Computed values

[r²SCAN with HSE06's shift] amorphous Si51Ba31Ge11B7 oxide (remark: a learned potential made the glass): calculated Eg (Tauc) = 5.777 eV, refractive index (633 nm) = 1.617
[r²SCAN with HSE06's shift] amorphous Si77P23 oxide (remark: a learned potential made the glass): calculated Eg (Tauc) = 7.883 eV, refractive index (633 nm) = 1.489
[r²SCAN with HSE06's shift] Zr0.6Sr0.4O1.6 glass (remark: a learned potential made the glass): calculated Eg (Tauc) = 5.286 eV, refractive index (633 nm) = 2.001
[r²SCAN with HSE06's shift] Ti0.58La0.22Ge0.2O1.89 glass (remark: a learned potential made the glass): calculated Eg (Tauc) = 4.318 eV, refractive index (633 nm) = 2.158
[r²SCAN with HSE06's shift] amorphous Hf91Lu9 oxide (remark: a learned potential made the glass): calculated Eg (Tauc) = 5.522 eV, refractive index (633 nm) = 2.084
[r²SCAN with HSE06's shift] Zr0.95Al0.05OxNy glass (N/(N+O) = 0.18) (remark: a learned potential made the glass): calculated Eg (Tauc) = 3.654 eV, refractive index (633 nm) = 2.355
[r²SCAN with HSE06's shift] amorphous Al69Hf31 oxynitride with 20% N (remark: a learned potential made the glass): calculated Eg (Tauc) = 4.457 eV, refractive index (633 nm) = 1.955
[r²SCAN with HSE06's shift] amorphous Al50Y39Hf11 oxide (remark: a learned potential made the glass): calculated Eg (Tauc) = 5.815 eV, refractive index (633 nm) = 1.854